{"compound": "La3BiS6", "space_group": "P21/m", "method": "r²SCAN", "cell volume per atom [Å^3/atom]": 26}
{"compound": "Pd2Cu10AgAu11", "space_group": "P4/mmm", "system": "(001)-oriented surface, slab: large", "method": "r²SCAN", "r²SCAN adsorption energy of O [eV]": 2.54, "adsorption energy of OOH calculated with the r²SCAN functional [eV]": 4.13, "difference in adsorption energy (O minus OOH) at the r2SCAN level [eV]": -1.59}
{"compound": "SnGe2Si", "space_group": "R3m", "method": "r²SCAN", "net magnetization [μB per atom]": 0.0}
{"compound": "RbBiS2", "space_group": "R-3m", "method": "G0W0 from r²SCAN (with r²SCAN's spin-orbit coupling added)", "calculated smallest direct gap from G0W0 with spin-orbit coupling [eV]": 2.09, "calculated energy difference between the lowest direct and fundamental quasiparticle gaps (G₀W₀ including spin–orbit coupling) [eV]": 0.36}
{"compound": "KNaCdTe2", "space_group": "Cmc21", "method": "r²SCAN+rVV10", "elastic shear modulus [GPa]": 13, "Young modulus [GPa]": 32}
{"compound": "Co2OsAl3", "space_group": "P-3m1", "method": "r²SCAN", "degree of current spin polarization (negative when minority-spin dominated) [%]": 0.00, "lowest Drude plasma frequency in any crystal direction [eV]": 3.20, "largest principal value of the plasma frequency tensor [eV]": 4.73, "bulk resistivity times mean free path, ρ0λ [10⁻¹⁶ Ω m²]": 18.2, "ρλ along the best axis [10⁻¹⁶ Ω m²]": 15.0, "resistivity × electron MFP, worst axis [10⁻¹⁶ Ω m²]": 31.5}
{"compound": "GaAsO4", "space_group": "Imma", "method": "r²SCAN+rVV10", "electron effective mass for density of states calculations [m_0]": 0.27, "m*_DOS,h [m_0]": 6.47, "closest approach in energy of the next band to the lowest conduction band in the vicinity of the CBM [eV]": 1.82, "minimum directional electron effective mass [m_0]": 0.22, "m*e along the heaviest axis [m_0]": 0.31, "magnitude of the exchange splitting of the conduction band edge [eV]": 0.00}
{"compound": "Cu2Mn3O8", "space_group": "C2/m", "method": "r²SCAN+U", "formation energy [eV atom⁻¹]": -1.5}
{"compound": "Mo26Sb", "space_group": "Im-3m", "method": "LDA", "cell volume per atom [Å^3/atom]": 15}
{"compound": "ordered MgHf0.5Ti0.5N2", "space_group": "C2/c", "method": "r²SCAN+rVV10", "formation energy [eV atom⁻¹]": -1.7}
{"compound": "Hg4Ti6Ta4O25", "space_group": "P-1", "system": "(100)-oriented surface", "method": "r²SCAN+U", "surface energy σ [J/m2]": 0.5}
{"compound": "Sc5ZrN6", "space_group": "C2/m", "method": "r²SCAN", "density [g/cc]": 4.83, "decomposition energy ΔEd (compound minus competing phases) [meV/atom]": -8, "cohesive energy Ec [eV atom⁻¹]": 6.73, "DOS at the Fermi level [per eV per atom]": 0.13}